DFT results

With rev-vdW-DF2//r2SCAN+rVV10, we obtain for the reaction Al(acnac)* + 2 F* → Al vacancy + AlF2(acnac)(g) (acnac = 4-iminopent-2-en-2-olate) at a top Al atom (originally bonded to 3 O and 3 F) on fluorinated alpha-Al2O3(0001), 15.3 F/nm² (1.37 nm² cell) (remark: not checked against measurements) a desorption energy of the etching product of 1.70 eV.